Calculated properties

a single Ag adatom at a close-packed step of Ir(100) | r²SCAN+rVV10 (remark: this method missed its lab check on barriers) | upper-terrace diffusion barrier (hopping): 0.495 eV | E_a for hopping along the step foot: 0.333 eV | hopping barrier for interlayer transport down the step, measured from the upper-edge site: 0.724 eV | additional step-edge barrier for hopping down, taken as descent saddle energy minus terrace saddle energy: 0.230 eV
single Nb adatom at a type-A step edge (square microfacet) of Pt(111) | PBEsol (remark: the same calculation in r2SCAN+rVV10 missed its lab check on barriers; the adatom is metastable, as it's lower once it enters or rearranges the surface) | upper-terrace diffusion barrier (hopping): 0.169 eV | E_a for hopping along the step foot: 1.027 eV | hopping barrier for interlayer transport down the step, measured from the upper-edge site: 1.289 eV | additional step-edge barrier for hopping down, taken as descent saddle energy minus terrace saddle energy: 0.971 eV | descent saddle-point energy for the exchange mechanism, relative to the upper-edge adsorption site: 0.042 eV | ESB for descent by exchange (descent transition state relative to terrace transition state): -0.276 eV
single Pd adatom at a type-A step edge (square microfacet) of Al(111) | RPBE (remark: the same calculation in r2SCAN+rVV10 missed its lab check on barriers; the adatom is metastable, as it's lower once it enters or rearranges the surface) | upper-terrace diffusion barrier (hopping): 0.080 eV | E_a for hopping along the step foot: 0.549 eV | hopping barrier for interlayer transport down the step, measured from the upper-edge site: 0.576 eV | additional step-edge barrier for hopping down, taken as descent saddle energy minus terrace saddle energy: 0.430 eV | descent saddle-point energy for the exchange mechanism, relative to the upper-edge adsorption site: 0.030 eV | ESB for descent by exchange (descent transition state relative to terrace transition state): -0.116 eV
a single Nb adatom at a close-packed step of Ni(100) | r²SCAN+rVV10 (remark: this method missed its lab check on barriers; the adatom is metastable, as it's lower once it enters or rearranges the surface) | upper-terrace diffusion barrier (hopping): 0.872 eV | E_a for hopping along the step foot: 0.449 eV | hopping barrier for interlayer transport down the step, measured from the upper-edge site: 1.665 eV | additional step-edge barrier for hopping down, taken as descent saddle energy minus terrace saddle energy: 1.135 eV | descent saddle-point energy for the exchange mechanism, relative to the upper-edge adsorption site: 0.538 eV | ESB for descent by exchange (descent transition state relative to terrace transition state): 0.008 eV
single Nb adatom at a close-packed step on the Ag(100) surface | RPBE (remark: the same calculation in r2SCAN+rVV10 missed its lab check on barriers; the adatom is metastable, as it's lower once it enters or rearranges the surface) | upper-terrace diffusion barrier (hopping): 0.581 eV | E_a for hopping along the step foot: 0.337 eV | hopping barrier for interlayer transport down the step, measured from the upper-edge site: 0.927 eV | additional step-edge barrier for hopping down, taken as descent saddle energy minus terrace saddle energy: 0.385 eV | descent saddle-point energy for the exchange mechanism, relative to the upper-edge adsorption site: 0.229 eV | ESB for descent by exchange (descent transition state relative to terrace transition state): -0.313 eV
single Zn adatom at a type-A step edge (square microfacet) of Pd(111) | r²SCAN+rVV10 (remark: this method missed its lab check on barriers; the slab's magnetism may be an artefact) | upper-terrace diffusion barrier (hopping): 0.126 eV | E_a for hopping along the step foot: 0.444 eV | hopping barrier for interlayer transport down the step, measured from the upper-edge site: 0.416 eV | additional step-edge barrier for hopping down, taken as descent saddle energy minus terrace saddle energy: 0.351 eV | descent saddle-point energy for the exchange mechanism, relative to the upper-edge adsorption site: 0.353 eV | ESB for descent by exchange (descent transition state relative to terrace transition state): 0.288 eV
single Cu adatom at a close-packed step on the Au(100) surface | PBEsol (remark: the same calculation in r2SCAN+rVV10 missed its lab check on barriers) | upper-terrace diffusion barrier (hopping): 0.867 eV | E_a for hopping along the step foot: 0.594 eV | hopping barrier for interlayer transport down the step, measured from the upper-edge site: 1.030 eV | additional step-edge barrier for hopping down, taken as descent saddle energy minus terrace saddle energy: 0.151 eV | descent saddle-point energy for the exchange mechanism, relative to the upper-edge adsorption site: 0.523 eV | ESB for descent by exchange (descent transition state relative to terrace transition state): -0.356 eV